Simulation summary

rock salt MgO, point defect Sb_Mg / r2SCAN with HSE06 band edges (remark: an unsure finite-size correction) / no-phonon line energy for electron trapping by the defect in charge state +3: 3.31 eV / Franck-Condon shift d_FC for capture of an electron by a center of charge +3: 1.73 eV / ⟨ħω⟩ (e⁻ capture, initial q = +3): 76 meV / HR factor S, lower limit (e⁻ capture, charge state +3): 22.7 / classical ΔE_b for nonradiative electron capture at charge +3: 0.36 eV / full width at half maximum of the emission band at 300 K for electron capture at charge +3: 0.90 eV
cubic CeO₂, point defect Nᵢ / DFT-HSE06 (remark: a lower state may be missing; this method missed its lab check on levels) / 0–0 transition energy for hole capture starting from charge state +1: 1.93 eV / reorganisation energy λ for hole capture by a centre of charge +1: 1.11 eV / average vibrational quantum for hole capture by a center of charge +1: 62 meV / lower bound on the Huang–Rhys factor S for hole capture in charge state +1: 17.9 / classical barrier height E_b for nonradiative h⁺ capture at q = +1: 0.15 eV / emission peak energy for radiative hole capture in charge state +1: 0.82 eV
ferroelectric LiNbO3 in R3c, Ta on Nb's site / r2SCAN with HSE06 band edges (remark: the carriers may be the host's own; a charge may not be stable) / no-phonon line energy for electron trapping by the defect in charge state +4: 3.79 eV / Franck-Condon shift d_FC for capture of an electron by a center of charge +4: 3.11 eV
tetragonal MgF₂, point defect As_Mg / r2SCAN with HSE06 band edges / 0–0 transition energy for hole capture starting from charge state 0: 6.08 eV / reorganisation energy λ for hole capture by a centre of charge 0: 2.22 eV / average vibrational quantum for hole capture by a center of charge 0: 46 meV / lower bound on the Huang–Rhys factor S for hole capture in charge state 0: 48.3 / classical barrier height E_b for nonradiative h⁺ capture at q = 0: 1.68 eV / emission FWHM at 300 K for hole capture in charge state 0: 0.89 eV
2H-WS2 in P63/mmc, interstitial Au / DFT-HSE06 (remark: a lower state may be missing; a charge may not be stable; this method missed its lab check on levels) / 0–0 transition energy for hole capture starting from charge state 0: 1.33 eV / reorganisation energy λ for hole capture by a centre of charge 0: 0.27 eV / emission peak energy for radiative hole capture in charge state 0: 1.07 eV / emission FWHM at 300 K for hole capture in charge state 0: 0.28 eV
ZrO₂ in Pca2₁, No. 29, point defect Tiᵢ / DFT-HSE06 (remark: a lower state may be missing; this method missed its lab check on levels) / 0–0 transition energy for hole capture starting from charge state +3: 2.77 eV / reorganisation energy λ for hole capture by a centre of charge +3: 1.32 eV / average vibrational quantum for hole capture by a center of charge +3: 66 meV / classical barrier height E_b for nonradiative h⁺ capture at q = +3: 0.40 eV / emission peak energy for radiative hole capture in charge state +3: 1.45 eV / emission FWHM at 300 K for hole capture in charge state +3: 0.75 eV
wurtzite CdSe, point defect Zr_Cd / DD-RSH-CAM / 0–0 transition energy for hole capture starting from charge state +1: 1.70 eV / reorganisation energy λ for hole capture by a centre of charge +1: 0.37 eV / average vibrational quantum for hole capture by a center of charge +1: 24 meV / lower bound on the Huang–Rhys factor S for hole capture in charge state +1: 15.2 / classical barrier height E_b for nonradiative h⁺ capture at q = +1: 1.21 eV / emission peak energy for radiative hole capture in charge state +1: 1.33 eV
beta-Ga2O3 in C2/m, Ta on Ga's site, on the 4i site with 6 O neighbours at a mean 2.00 Å / DD-RSH-CAM (remark: a lower state may be missing) / 0–0 transition energy for hole capture starting from charge state +1: 4.82 eV / reorganisation energy λ for hole capture by a centre of charge +1: 1.15 eV / average vibrational quantum for hole capture by a center of charge +1: 77 meV / lower bound on the Huang–Rhys factor S for hole capture in charge state +1: 14.9 / classical barrier height E_b for nonradiative h⁺ capture at q = +1: 2.92 eV / emission peak energy for radiative hole capture in charge state +1: 3.66 eV
rutile TiO₂ in P4₂/mnm, No. 136, point defect Ruᵢ / DFT-HSE06 (remark: a lower state may be missing; a charge may not be stable; this method missed its lab check on levels) / 0–0 transition energy for hole capture starting from charge state +3: 1.86 eV / reorganisation energy λ for hole capture by a centre of charge +3: 0.87 eV / average vibrational quantum for hole capture by a center of charge +3: 69 meV / lower bound on the Huang–Rhys factor S for hole capture in charge state +3: 12.7 / classical barrier height E_b for nonradiative h⁺ capture at q = +3: 0.28 eV / emission peak energy for radiative hole capture in charge state +3: 0.99 eV
tetragonal TiPbO₃, point defect Hᵢ / DD-RSH-CAM (remark: a lower state may be missing; this method missed its lab check on levels) / 0–0 transition energy for hole capture starting from charge state 0: 2.80 eV / reorganisation energy λ for hole capture by a centre of charge 0: 1.14 eV / average vibrational quantum for hole capture by a center of charge 0: 79 meV / lower bound on the Huang–Rhys factor S for hole capture in charge state 0: 14.4 / classical barrier height E_b for nonradiative h⁺ capture at q = 0: 0.60 eV / emission peak energy for radiative hole capture in charge state 0: 1.66 eV
Al₇ScN₈ in Cm, No. 8, point defect La_Al, atomically ordered alloy, substitution at the 2a Wyckoff site, 4 neighbouring N atoms, average site–N distance 1.91 Å / DD-RSH-CAM / no-phonon line energy for electron trapping by the defect in charge state +1: 4.90 eV / Franck-Condon shift d_FC for capture of an electron by a center of charge +1: 0.77 eV / ⟨ħω⟩ (e⁻ capture, initial q = +1): 72 meV / HR factor S, lower limit (e⁻ capture, charge state +1): 10.7 / classical ΔE_b for nonradiative electron capture at charge +1: 5.51 eV / peak emission energy E_em for electron capture at charge +1 (if radiative): 4.13 eV
alpha-Si₃N₄ in P31c, No. 159, point defect Ba_Si, 6c Wyckoff site, 4 N neighbors, mean distance 1.74 Å / r2SCAN with HSE06 band edges + a polaron self-interaction correction (remark: a charge may not be stable) / no-phonon line energy for electron trapping by the defect in charge state -1: 2.95 eV / Franck-Condon shift d_FC for capture of an electron by a center of charge -1: 0.86 eV / ⟨ħω⟩ (e⁻ capture, initial q = -1): 89 meV / HR factor S, lower limit (e⁻ capture, charge state -1): 9.7 / classical ΔE_b for nonradiative electron capture at charge -1: 1.26 eV / full width at half maximum of the emission band at 300 K for electron capture at charge -1: 0.67 eV